compound & case & method & remark & harmonic wavenumber [cm-1] \\
\hline
α-cristobalite SiO2(101) with 4.9 single silanols per nm² & band of the bend of OH bonded to Si (mixed with the bend of OH bonded to Hf and Si; Si-O stretch of OH bonded to Si; the 2nd highest in wavenumber of 3 such; one mode per cell) at the reacting site after the step O-H* + Hf(OMe)4 → O-Hf(OMe)3* + MeOH, 1.6 nm² cell & rev-vdW-DF2 & such values missed their lab check in r2SCAN+rVV10; the product may have lower forms & 980 \\